[the study of a defect (r2SCAN, against HSE06's band edges)] Sr8Bi3SbO18 in P-1, triclinic, Na incorporated on the Sr sublattice (Na_Sr): dopant formation energy ΔEf at EF = E_VBM + Eg/2 = 1.67 eV
[the study of a defect (r2SCAN+rVV10, against HSE06's band edges)] Al2SbP in I-42d, Be on Al's site: dopant formation energy ΔEf at EF = E_VBM + Eg/2 = 0.36 eV